Calculated properties

According to r2SCAN meta-GGA, ScNi6In6 [P6/mmm, no. 191] (remark: the magnetic order is undecided) has a maximum local magnetic moment of 0.15 Bohr magnetons, a magnetisation μ_0M of 0.05 T, a magnitude of the spin polarization at the Fermi level of 12 % and an energy of the lowest non-ferromagnetic order relative to the ferromagnetic state of 1 meV per magnetic atom. According to r2SCAN+rVV10, CdO [Fm-3m] has a formation enthalpy of -1.31 eV atom⁻¹. When it is measured, the formation enthalpy is -258.2 kJ/mol (fcc, 298 K).